{"compound": "copper", "space_group": "Fm-3m, no. 225", "system": "substitutional Mg-P pair (both on Cu sites), 108-atom host supercell", "method": "RPBE on rescaled r²SCAN geometries", "remark": "not checked against measurements; only an order of magnitude, with no vibrational entropy", "equilibrium log₁₀[c_pair/(c_1 c_2)] in dilute solution at 100 °C (c_1 and c_2 for unpaired atoms, all concentrations per host atom)": 2.1, "equilibrium log₁₀[c_pair/(c_1 c_2)] in dilute solution at 400 °C (c_1 and c_2 for unpaired atoms, all concentrations per host atom)": 1.8}
{"compound": "CuAl2", "space_group": "I4/mcm", "system": "Ru-N pair (Ru on Cu's site and interstitial N), θ phase structure, 96-site supercell", "method": "r2SCAN meta-GGA", "remark": "not checked against measurements; only an order of magnitude, with no vibrational entropy", "equilibrium log₁₀[c_pair/(c_1 c_2)] in dilute solution at 100 °C (c_1 and c_2 for unpaired atoms, all concentrations per host atom)": 2.6, "equilibrium log₁₀[c_pair/(c_1 c_2)] in dilute solution at 400 °C (c_1 and c_2 for unpaired atoms, all concentrations per host atom)": 2.1}
{"compound": "molybdenum", "space_group": "Im-3m, no. 229", "system": "substitutional Al-S pair (both on Mo sites), 108-atom host supercell", "method": "r2SCAN meta-GGA", "remark": "not checked against measurements; may not be converged with the k-mesh; only an order of magnitude, with no vibrational entropy", "equilibrium log₁₀[c_pair/(c_1 c_2)] in dilute solution at 100 °C (c_1 and c_2 for unpaired atoms, all concentrations per host atom)": 1.0, "equilibrium log₁₀[c_pair/(c_1 c_2)] in dilute solution at 400 °C (c_1 and c_2 for unpaired atoms, all concentrations per host atom)": 0.8}
{"compound": "nickel monosilicide", "space_group": "Pnma, no. 62", "system": "defect pair of arsenic and off-center fluorine, each replacing one silicon atom,, MnP structure, 96-atom host supercell", "method": "r2SCAN meta-GGA", "remark": "not checked against measurements; may include binding to the vacancy beside F; the interaction reaches far, so further shells and periodic images may matter; only an order of magnitude, with no vibrational entropy", "equilibrium log₁₀[c_pair/(c_1 c_2)] in dilute solution at 100 °C (c_1 and c_2 for unpaired atoms, all concentrations per host atom)": 5.1, "equilibrium log₁₀[c_pair/(c_1 c_2)] in dilute solution at 400 °C (c_1 and c_2 for unpaired atoms, all concentrations per host atom)": 3.2}
{"compound": "nickel monoaluminide", "space_group": "Pm-3m, no. 221", "system": "defect pair of chlorine and off-center oxygen, each replacing one nickel atom,, CsCl structure, 108-atom host supercell", "method": "r2SCAN meta-GGA", "remark": "not checked against measurements; may include binding to the vacancy beside O; the two sharing one site, which wasn't tried, may be lower; the interaction reaches far, so further shells and periodic images may matter; only an order of magnitude, with no vibrational entropy", "equilibrium log₁₀[c_pair/(c_1 c_2)] in dilute solution at 100 °C (c_1 and c_2 for unpaired atoms, all concentrations per host atom)": 9.8, "equilibrium log₁₀[c_pair/(c_1 c_2)] in dilute solution at 400 °C (c_1 and c_2 for unpaired atoms, all concentrations per host atom)": 5.9}
{"compound": "Ru", "space_group": "P63/mmc", "system": "Cu-Cl pair (Cu on Ru's site and Cl off-centre on a vacant Ru site), 96-site supercell", "method": "RPBE on rescaled r²SCAN geometries", "remark": "not checked against measurements; may include binding to the vacancy beside Cl; only an order of magnitude, with no vibrational entropy", "equilibrium log₁₀[c_pair/(c_1 c_2)] in dilute solution at 100 °C (c_1 and c_2 for unpaired atoms, all concentrations per host atom)": 5.5, "equilibrium log₁₀[c_pair/(c_1 c_2)] in dilute solution at 400 °C (c_1 and c_2 for unpaired atoms, all concentrations per host atom)": 3.4}